Calculated properties

Compound	System	Theory	Remark	Result
amorphous Al2O3 with 7.2 OH/nm²	reaction O-H* + Hf(NMe2)4 → O-Hf(NMe2)3* + HNMe2 (Hf(NMe2)4 = tetrakis(dimethylamido)hafnium) at a full inhibitor layer of ethanol (bound by EtOH + OH* → C2H5O* + H2O; 5.4 per nm²), 1.11 nm² cell, gas at 10 Pa	transition-state theory on HSE06-D3(BJ)//r²SCAN+rVV10	not checked against measurements; a surface atom is drawn up, over an unknown barrier; from a constrained structure, not a true saddle; one patch of a glass that a learned potential made; the slab has a lower form; the top may be a constrained point on the way into the layer; with estimated vibrations	log10 of the rate constant from the adsorbed state in s⁻¹ at 250 °C -5.0
W(100) substrate with a pseudomorphic Hf coating	3 monolayers	r²SCAN+rVV10	the slab's magnetism may be an artefact	work function, φ 4.23 eV; shortest bond from the contact layer to a substrate W atom 2.87 Å; magnitude of the Hirshfeld spin moment per top-layer atom 0.62 μB; d-band center of the top layer relative to the Fermi level 1.72 eV
cleavage of the Ga–O bond by aqueous OH⁻ in the Ga(OH)F(H2O)-OGa(OH)2(H2O) cluster model of Ga2O3	3 further explicit waters, etchant at 1 mol/L, hydrolysis	LC-ωPBE-D3(BJ)/SMD//B3LYP-D4	this method missed its lab check; the change with temperature is unreliable; the metal has fewer neighbors than in many solids, so may react far more easily than its film; the metal may hold too few waters; ωB97M-V's barriers on metals are below measured ones; forms with a further bridge, which can be much lower, were left out	log₁₀(k_TST/s⁻¹) per bond (80 °C, [etchant] = 1 M) 9.0
dicobalt hexacarbonyl tert-butylacetylene adsorbed on bare Cu(111)	coverage 0.67 per nm², intact	r²SCAN+rVV10	partly dissociated, with a bond stretched by over 18%	shortest Co_ads–Cu_surf bond distance 2.50 Å; shortest C_ads–Cu_surf bond distance 1.99 Å; largest Δr(Co–C) upon adsorption 2.521 Å; largest Co-Co bond length change, adsorbed minus free molecule 0.448 Å; largest C-C bond length change, adsorbed minus free molecule 0.049 Å
amorphous InGaZnO4	O atom (bonded to 1 In and 3 Zn; 3.63 Å from the defect) at interstitial H (charge +1; as a hydroxyl; nearest metals Ga at 2.4 Å, In at 2.5 Å, In at 2.7 Å, In at 2.9 Å and In at 3.0 Å)	r2SCAN	not checked against measurements; a learned potential made the glass; without the cell's charged background, about 0.2 eV higher per unit of positive charge; with the core hole its sign may differ	O 1s binding energy shift in the initial-state approximation, relative to the O mean in the pristine film 0.13 eV; O 1s binding energy shift without final-state effects, relative to the same atom in the absence of the defect 0.20 eV
unpassivated clean AlN(10-10) surface	reaction Si (adatom) + Al (top layer) → Si (top layer) + Al (adatom) (incorporation of an adatom), 1.23 nm² cell	rev-vdW-DF2//r²SCAN+rVV10	not checked against measurements	incorporation energy E_inc, negative for favourable incorporation 0.06 eV
antiparallel bilayer of SnSe2 on HfSe2 in AbC CbA stacking	sites lettered from the bottom, anions in capitals, strained to a common lattice	LDA	not checked against measurements	energy referenced to the AbC AcB stacking order 75.39 meV per unit cell; interlayer distance between facing atomic planes 3.547 Å; electrostatic potential step Δφ across the slab (vacuum above minus below) 62.8 mV
reaction Ru(acac)* → Ru(CH3C(O)CC(CH3)O)* + H* on Ru/Si-terminated CsCl-type RuSi(110)	acac: acetylacetonate	harmonic transition-state theory on RPBE//rev-vdW-DF2	the barrier may be too low, as DFT didn't follow the whole path	log10 of the forward rate constant in s⁻¹ at 200 °C -3.6; log10 of the forward rate constant in s⁻¹ at 300 °C -0.9; log10 of the forward rate constant in s⁻¹ at 400 °C 1.1; log10 of the backward rate constant in site⁻¹ s⁻¹ at 300 °C and unit coverages 5.9
As in place of one Ni atom 1.4 Å below the Al-terminated NiAl(100) surface	-	rev-vdW-DF2	this method missed its lab check on pure metals; the clean slab may be magnetic; metastable, as the impurity lies over 1 eV lower away from the site	incorporation energy of As in place of Ni (As supplied by gaseous AsH3 minus 3/2 H2, removed atom added to the ferromagnetic Ni crystal) 1.55 eV
isolated Mn⁰–Mo⁰ atom pair	lowest electronic state found, positive if the Mo end is positive	scalar-relativistic r²SCAN	-	dipole moment function μ(R) at R = 2 Å 1.26 D; dipole moment function μ(R) at R = 2.2 Å 0.85 D
Si(OSiH3)3-OH + NH2OH(aq) (Si–O cleavage, attack via the etchant's O, SiO2 cluster model)	3 further explicit waters, etchant at 1 mol/L, associative path	ωB97M-V/C-PCM//B3LYP-D4	this method missed its lab check; the change with temperature is unreliable	log₁₀(k_TST/s⁻¹) per bond (80 °C, [etchant] = 1 M) -1.0
an O vacancy near the interface of nitrided SiO2 on the polar faces of 4H-SiC	5.5 Å into the amorphous SiO2 from interface 1, the Si face, (0001), of 4H-SiC against nitrided SiO2, at a site bonded to 2 Si	TASK	one site in one model; a metastable level in HSE06; not converged with the cell's size; the same calculation in HSE06 missed its lab check	ε(+2/+1) − E_VBM, 4H-SiC 0.58 eV
Pt(MeCp)Me3 adsorbed on bare bixbyite In2O3(111)	coverage 0.56 per nm², intact	HSE06-D3//r²SCAN+rVV10	not checked against measurements	energy of adsorption, negative when adsorption is favorable -1.32 eV
PH2 adsorbed on the Ni/Si termination of NiSi(111)	-	rev-vdW-DF2	-	net Bader charge of the adsorbate -0.40 e; work function change upon adsorption at one adsorbate per 1.16 nm² -0.41 eV; ω_max of the adsorbate (harmonic) 2348 cm⁻¹
a-InZnO (In:Zn = 2:1)	Zn atom (bonded to 4 O; to 5 O without the defect; 2.94 Å from the defect) at interstitial H (charge -1; as a hydroxyl; nearest metals Zn at 2.2 Å, In at 2.6 Å, Zn at 2.9 Å, In at 3.1 Å and In at 3.1 Å)	HSE06 on r²SCAN geometries	such values missed their lab check; a learned potential made the glass; the structure isn't a minimum in HSE06; it may ionize in a larger cell; metals trap two of the electrons, and in HSE06 such forms are almost never as stable as charge +1; includes a lasting rearrangement of the glass	C_Q (e²qQ/h) of ⁶⁷Zn -14.3 MHz
clean Si(111)-2×2 with adatoms	reaction SiH2Cl2(g) → SiHCl2* + H* (dissociative adsorption; SiHCl2 goes to the Si adatom and H to the Si rest atom) at an adatom and the nearest rest atom (bare Si and bare Si), 1.54 nm² cell	RPBE//r²SCAN+rVV10	r2SCAN+rVV10 missed its lab check on barriers	Ea (relative to the adsorbed state) 0.65 eV; transition-state energy relative to the separated reactants 0.84 eV; backward reaction barrier 2.23 eV; energetic span of the reaction path (largest rise from any state to a later one) 0.84 eV
the reaction Ir(CH2CHCH2)3* + H* → Ir(CH2CHCH2)2* + CH3CHCH2* on Ir(111)	-	harmonic transition-state theory on RPBE//rev-vdW-DF2	only an estimate, as no saddle converged	lg(kf/s⁻¹) at 200 °C, site-normalised, unit coverages 4.5; lg(kf/s⁻¹) at 300 °C, site-normalised, unit coverages 6.0; lg(kf/s⁻¹) at 400 °C, site-normalised, unit coverages 7.0; log10 of the backward rate constant in site⁻¹ s⁻¹ at 300 °C and unit coverages -10.4
initially bare rutile SnO2(110), after adsorbing 3.1 HCl per nm²	1.29 nm² cell	RPBE//r²SCAN+rVV10	sensitive to the slab's thickness	change in vacuum level on surface modification, aligned to the potential in the slab interior 0.10 eV
As dangling bond with one As, one Ga and one In back-bond near the Al2O3/As-terminated In0.5Ga0.5As(001) interface	1.3 Å into the In0.5Ga0.5As from interface 1, the upper As-terminated (001) face of In0.5Ga0.5As against Al2O3, total charge +1, reaction: As-H + H on an anion → bare As + H2	HSE06 + transition-state theory with a kT/h prefactor	one path at one site in one model; the reactants have a lower arrangement; not checked against measurements	log10(k_forward [s⁻¹]), ZPE included, at 125 °C 3.4; log10(k_forward [s⁻¹]), ZPE included, at 400 °C 7.5
a-In–Ga–Zn–O with cation ratio In:Ga:Zn = 2:1:1	O atom (bonded to 2 In, 1 Ga and 1 Zn at 1.91 to 2.53 Å), defect-free, quenched sample 1	LAK on r²SCAN geometries	such values missed their lab check; a learned potential made the glass	¹⁷O C_Q 4.18 MHz
reaction Zn(hfac)* → Zn* + hfac* on Rh(111)	hfac: hexafluoroacetylacetonate	r²SCAN+rVV10//rev-vdW-DF2	this method puts whole depositions too far uphill; the slab's lower magnetic state isn't used	reaction energy relative to isolated adsorbed species, without coadsorbate interactions 0.22 eV
gas-phase reaction Cd(OMe)2 → Cd(OMe) + OMe	-	ωB97M-V//PBE0-D3(BJ)	not checked against measurements	bond dissociation enthalpy (BDE) at 298 K 271.2 kJ mol⁻¹; free energy change ΔG for the reaction at 298 K, 1 bar 223 kJ mol⁻¹; free energy change ΔG for the reaction at 500 K, 1 bar 188 kJ mol⁻¹; free energy change ΔG for the reaction at 700 K, 1 bar 154 kJ mol⁻¹
intermediate 2 of Si(NHSiH3)2F-NHSiH3 + H2O (Si–N scission, H2SO4-assisted, aqueous, silicon nitride cluster model)	3 further explicit waters, etchant at 1 mol/L, its parts already together, associative path; at this point: adduct	ωB97M-V/SMD//B3LYP-D4	-	Si-N Wiberg bond order (bond to the leaving group) 0.57; intrinsic atomic orbital (IAO) charge on the Si center 1.80 e; leaving N atom charge (IAO) -0.94 e; Si-O WBO (newly formed bond) 0.51
O_i defect in amorphous In-Ga-Zn oxide, cation ratio In:Ga:Zn = 1:4:1	at a site where it rests at charge 0 as a peroxide ion, with O bonded to In at 2.17 Å, In at 2.23 Å, and O bonded to Ga at 1.93 Å, Ga at 2.02 Å	HISS	a learned potential made the glass; not checked against measurements, and a related check on crystals missed; one site in one model	(0/-2) CTL below the CBM 1.55 eV; (0/-2) CTL above the VBM 2.27 eV